{"formula": "HfSSe", "sg": "#160", "xc": "PBE+D3(BJ)", "conduction-band effective mass [m_0]": 0.27}
{"formula": "β-silicon nitride", "sg": "#176", "case": "at 10 gigapascals", "xc": "rSCAN", "conduction-band effective mass [m_0]": 0.49, "expt.": "Si3N4 (amorphous): electron mass 0.5 m_e (film, approximate value)"}